According to r2SCAN ΔSCF on r2SCAN+rVV10 geometries, a surface Mo atom (bonded to H and 10 Mo, and to Si of the adsorbate; level with the adsorbate-free surface's top heavy atom; one of 2 alike) beside the adsorbed product of the step SiH2Cl2 → SiH2Cl* + Cl* on pristine Mo(110) (adsorbed at a surface density of 0.89 × 10¹⁴ per cm²) (remark: its lab check passed, but had no case like this; the product may have lower forms) has a Mo 3d5/2 core-level binding energy relative to E_F (calibrated against one experimental peak) of 227.68 eV, a ΔBE(Mo 3d5/2) vs. the substrate peak of -0.21 eV, an initial-state contribution to the Mo 3d5/2 core-level shift relative to the substrate peak of -0.18 eV and a Mo 3d5/2 XPS shift due to final-state effects, measured from the substrate's own peak of -0.03 eV.